DFT results

[r2SCAN+rVV10] monoclinic Tl2ReI2Cl4 [C2/m]: size of the Cl NMR quadrupolar coupling CQ = 26.1 MHz, highest Cl NQR frequency = 13.0 MHz